Calculated properties

According to r2SCAN meta-GGA, a Ga vacancy near the interface of Al2O3 on As-terminated In0.5Ga0.5As(001) (8.4 Å into the In0.5Ga0.5As from interface 2, the lower As-terminated (001) face of In0.5Ga0.5As against Al2O3, at a site bonded to 4 As) (remark: one site in one model; one charge is only metastable; the same calculation in HSE06 missed its lab check) has an E(-2/-3) − EV, with EV of In0.5Ga0.5As of 0.40 eV.